First-principles data

OH-terminated m-HfO2(-111) (terminal OH: 2.3 nm⁻², bridging OH: 2.3 nm⁻²), Hf atom (bonded to 4 Br, and to 2 O of the surface) of intact adsorbed HfBr4, coverage 0.76 × 10¹⁴ cm⁻² by HSE06 ΔSCF on r²SCAN+rVV10 geometries (remark: its lab check passed, but had no case like this; its calibration, in a metal, may not carry over; at best metastable, as a reacted form is lower; a bond of the surface opens; less sure for a transition metal in a compound) => binding energy E_b of the hafnium 4f7/2 level with respect to the vacuum level of the surface without adsorbates (calibrated to one measured line) 22.13 eV